substitutional S on Ni sites at the (111) twin boundary of MnP-type NiSi, Γ = 1/1.14 atoms/nm² / RPBE (remark: not checked against measurements; the cut leaves faces that lie above the crystal's plain ones) / Rice-Wang change in cleavage work per impurity atom (negative when embrittling), impurity at its minimum-energy site on either cleaved surface -2.81 eV
RhAl (CsCl prototype), Σ3 (112)[1-10] symmetric tilt grain boundary, P on Rh site, Γ = 1/0.87 atoms/nm² / RPBE (remark: not checked against measurements) / Rice-Wang change in cleavage work per impurity atom (negative when embrittling), impurity at its minimum-energy site on either cleaved surface -2.35 eV
F interstitial at the coincidence-lattice interface between Al3Sc(111) and N-terminated TiN(111), 0.87 nm² of interface per solute atom, surface cell ratio 1:4, relative rotation 0°, residual TiN strain -3.4% / -3.4% / r²SCAN (remark: this method missed its lab check; an idealized interface, with no sites tried inside the TiN; the fracture surfaces are metastable; the conductor would break within itself first) / Δ(2γ_int) per solute atom in the Rice-Wang model, solute on the Al3Sc fracture surface (negative = embrittling) -1.39 eV / change in work of separation per unit area, solute on the Al3Sc fracture surface -0.26 J/m2
S impurity at the Σ7 (321)[-111] symmetric tilt grain boundary of face-centered cubic Cu, Γ = 1/0.96 atoms/nm² / RPBE (remark: only its sign in r2SCAN was checked against measurements) / Rice-Wang ΔW_sep per solute, no solute migration to a better surface site after cleavage (< 0 embrittling) -1.26 eV
S substitution for Ti at the (101) TB of C54 TiSi2, 0.80 nm² of boundary area per solute atom, cell axes in order of increasing length a, b, c / RPBE (remark: not checked against measurements) / Rice-Wang change in cleavage work per impurity atom (negative when embrittling), impurity at its minimum-energy site on either cleaved surface -4.24 eV
interstitial F at the Σ5 (210)[001] symmetric tilt grain boundary in fluorite NiSi2, one solute atom per 1.30 nm² / r²SCAN (remark: not checked against measurements; the cut leaves faces that lie above the crystal's plain ones) / Rice-Wang change in cleavage work per impurity atom (negative when embrittling), impurity at its minimum-energy site on either cleaved surface -2.02 eV / solute-induced change in work of separation, with the solute at its most stable site on either fracture surface -0.25 J/m2 / E_seg^FS (interstitial in bulk NiSi2 → lowest-energy site on either fracture surface, negative = bound) -4.15 eV
S substituting for Ru at the metastable form of the coincidence interface of RuAl(110) with O-terminated α-quartz SiO2(0001), 1.26 nm² of interface per solute atom, surface cell ratio 10:6, relative rotation 0°, residual SiO2 strain 1.1% / -1% / RPBE (remark: the same calculation in r2SCAN missed its lab check; an idealized interface, with no sites tried inside the SiO2; the partner has distorted; the clean interface may be only metastable; a lower, rearranged form isn't counted; the host has moments that may be an artifact; the interface was relaxed in a higher electronic state; the conductor would break within itself first; the fracture surfaces are metastable; the bare oxygen-rich face may have a lower form) / Δ(2γ_int) per solute atom in the Rice-Wang model, solute on the RuAl fracture surface (negative = embrittling) 0.03 eV
copper on Al sites in the Al3Sc(111) / Ta-terminated WC-type TaN(0001) coincidence interface, 0.87 nm² of interface per solute atom, surface cell ratio 1:4, relative rotation 0°, residual TaN strain -1.6% / -1.6% / PBEsol (remark: the same calculation in r2SCAN missed its lab check; an idealized interface, with no sites tried inside the TaN; the conductor would break within itself first) / Δ(2γ_int) per solute atom in the Rice-Wang model, solute on the Al3Sc fracture surface (negative = embrittling) 0.17 eV